RuAl (ruthenium monoaluminide) (space group Pm3̄m), under [100] uniaxial compressive stress by DFT-r2SCAN => distance between the Ru-Ru neighbours that the load stretches most (at 10% compressive strain) 3.082 Å, distance between the Ru-Ru neighbours that the load stretches most (at 12% compressive strain) 3.104 Å, distance between the Ru-Ru neighbours that the load stretches most (at 14% compressive strain) 3.130 Å, distance between the Ru-Ru neighbours that the load stretches most (at 16% compressive strain) 3.163 Å
Ru (space group P63/mmc), in shear on (10-10) along [0001], other stresses relaxed by DFT-r2SCAN => distance between the Ru-Ru neighbours that the load stretches most (at 14% shear strain) 2.927 Å, distance between the Ru-Ru neighbours that the load stretches most (at 14.9% shear strain) 2.960 Å, distance between the Ru-Ru neighbours that the load stretches most (at 15.8% shear strain) 3.009 Å, distance between the Ru-Ru neighbours that the load stretches most (at 17.5% shear strain) 3.124 Å